DFT results

* Nb6AlSn (space group Pm-3, no. 200): DFT (PBE) net magnetization 0.0 μB per atom